Computed values

| crystal | symmetry | theory | bulk modulus [GPa] |
|---|---|---|---|
| LiSi2N3 | Cmc21, orthorhombic | r2SCAN+rVV10 | 171 |
| niobium vanadium oxide NbV3O8 | Amm2, orthorhombic | r2SCAN+U | 201 |
| cadmium beryllium sulfide CdBeS2 | Pna21, orthorhombic | r2SCAN meta-GGA | 76 |
| PdZr15O32 | P1 | r2SCAN meta-GGA | 139 |